Simulation summary

ReZr18Sc17 in #149
functional: DFT-PBEsol
ΔEf: 0.02 eV per atom

Ga2Ni in #25
functional: DFT-r2SCAN
formation energy with respect to competing phases: 26 meV atom⁻¹
energy of cohesion: 3.78 eV per atom
density of states at the Fermi level: 0.34 per eV per atom

Ti7MgLu15SbO40 in #1
functional: r²SCANh
mass density: 7.03 g/cm3
formation energy with respect to competing phases: 84 meV atom⁻¹

Zn2AuSc3N in #227
functional: DFT-r2SCAN
mass density: 7.14 g/cm3
formation energy with respect to competing phases: 56 meV atom⁻¹
energy of cohesion: 4.31 eV per atom
density of states at the Fermi level: 0.67 per eV per atom

tetragonal FeMnAs
functional: DFT-r2SCAN
mass density: 7.03 g/cm3
formation energy with respect to competing phases: 4 meV atom⁻¹
energy of cohesion: 3.88 eV per atom
density of states at the Fermi level: 0.34 per eV per atom

NiHfB2O6 in #148
functional: r²SCAN+U
magnetic moment per atom: 0.00 μ_B/atom

InO4N in #2
functional: DFT-HSE06
calculated bandgap: 3.83 eV

HfSc2C2Br in #194
functional: DFT-r2SCAN
modulus of rigidity: 88 GPa
elastic modulus: 212 GPa

NaCuTe in P63/mmc
functional: r²SCAN+rVV10
mass density: 5.10 g/cm3
formation energy with respect to competing phases: 23 meV atom⁻¹
energy of cohesion: 3.16 eV per atom

LiMg26Se26I in F-43m, (331) surface
functional: DFT-PBEsol
remark: may be polar
surface energy: 0.62 J/m²

Na2(NH3)H2 in Cm
functional: the RPA on parting layers (on PBEsol's orbitals, with r²SCAN+rVV10's spacing and relaxation)
exfoliation energy in the random phase approximation: 19.6 meV/Å^2

ε-iron monosilicide
functional: DFT-r2SCAN
remark: the magnetic order is undecided
maximum atomic magnetic moment μ_max: 1.50 μB
magnetization: 0.00 T
absolute value of the spin polarization at EF: 0.00 %
energy by which FM order is favored over the best competing order: -2 meV per magnetic atom
experiment: FeSi (phase not stated): saturation moment per atom 0.1 μB (5 K, disordered alloy, per Fe atom, magnetisation measurements)

AlIn2N3 in #119
functional: r²SCAN+rVV10
magnetic moment per atom: 0.00 μ_B/atom

orthorhombic silver nitrate
functional: r²SCAN+rVV10
calculated bandgap: 2.40 eV

copper diselenide in #205
functional: DFT-r2SCAN
compression modulus: 72 GPa

SrAgAsO4 in Cmcm
functional: r²SCANh
calculated bandgap: 2.85 eV

CdMg2As2 in #137, no spin
functional: DFT-r2SCAN
volume: 24.2 Å^3/atom

Al6Co8Sr2LiSi2 in #123
functional: DFT-r2SCAN
compression modulus: 54 GPa

Hg2ZnSe3 in Cc
functional: r²SCAN+rVV10
modulus of rigidity: 17 GPa
elastic modulus: 47 GPa

Sn6AlIn11Zn5MnSb24 in #1
functional: r²SCAN+rVV10
energy by which FM order is favored over the best competing order: -3 meV per magnetic atom

Ni3Zn2O8 in #12
functional: r²SCAN+U
remark: the crystal is unstable
decomposition energy per O2 released: -1.41 eV per molecule

Ta2SbO6F3 in #5
functional: DFT-r2SCAN
magnetic moment per atom: 0.00 μ_B/atom

clinoferrosilite (ferrous metasilicate)
functional: r²SCAN+U
magnetic moment per atom: 0.00 μ_B/atom

Pd6YLa in #123, (201) surface
functional: DFT-r2SCAN
surface energy: 1.35 J/m²

Tl4Au2Ca5 in #55, (210) surface
functional: DFT-r2SCAN
surface energy: 0.77 J/m²

Pb2Ca3As2Se2 in #164
functional: r²SCAN+rVV10
calculated Eg (direct): 0.69 eV

Ba3Si4Te in Pnma
functional: DFT-r2SCAN
mass density: 3.93 g/cm3
formation energy with respect to competing phases: 36 meV atom⁻¹
energy of cohesion: 4.22 eV per atom

CuIrPr2 in #11
functional: DFT-PBEsol
modulus of rigidity: 25 GPa
elastic modulus: 66 GPa

beta-silver telluride in #14
functional: r²SCAN+rVV10
mass density: 8.07 g/cm3
formation energy with respect to competing phases: -30 meV atom⁻¹
energy of cohesion: 3.03 eV per atom
experiment: density 8.4 g/cm³ (hessite, calculated from X-ray cell), cohesive energy 2.82 eV per atom (heats of formation)

SrIr2SiAs in P4/mmm
functional: DFT-r2SCAN
magnetic moment per atom: 0.00 μ_B/atom

L21 GaMnNi2, (331) surface
functional: DFT-r2SCAN
workfunction: 4.37 eV

ScGeTe in P4/nmm
functional: r²SCAN+rVV10, with faces that a learned potential relaxed and DFT didn't
formation energy of a 5 nm nanoparticle from MLIP-relaxed slabs (no DFT relaxation): -0.781 eV per atom